DFT results

1. MnGa15As15Se [Cm]: r²SCAN formation energy -0.45 eV/atom
2. cobalt monoaluminide (CoAl) [Imma], spin-unpolarized: r²SCAN formation energy -0.28 eV/atom [experimental value: CoAl (CsCl type, Pm-3m): formation enthalpy -26.4 kcal/mol]
3. ordered Ca7Sn0.5Ge8.5O24 [P1]: r²SCAN formation energy -2.39 eV/atom
4. LaIr4Hg [P63mc], no spin: r²SCAN formation energy -0.29 eV/atom
5. CaRh3Ga2 [P6/mmm]: PBEsol formation energy -0.63 eV/atom
6. TlGa3F12 [R-3m]: r²SCAN formation energy -2.65 eV/atom
7. Sr7RuBi2 [Cmc21]: r2SCAN+rVV10 formation energy -0.41 eV/atom
8. AlF3 [Pnma]: r²SCAN formation energy -3.60 eV/atom [experimental value: AlF3 (hexagonal, R-3c): formation enthalpy -1510.4 kJ/mol (298 K)]
9. Ta3Mo8N18 [Amm2]: r²SCAN formation energy -0.67 eV/atom
10. Zr3O3N2 [Cmc21]: r²SCAN formation energy -2.92 eV/atom
11. Ca3Bi4Cr2O19 [R-3]: r2SCAN+rVV10 formation energy -1.76 eV/atom
12. BiAlO3 [R-3]: vdW-DF3-opt2 formation energy -2.24 eV/atom
13. Ca8HgGe15O40 [Pm]: r2SCANh formation energy -2.19 eV/atom
14. InW3Te3 [P63/m]: r2SCAN+rVV10 formation energy -0.08 eV/atom
15. Ba3Y2Ge3O12 [Ia-3d]: r²SCAN formation energy -2.84 eV/atom
16. AlGe14P [Pm]: r²SCAN formation energy -0.06 eV/atom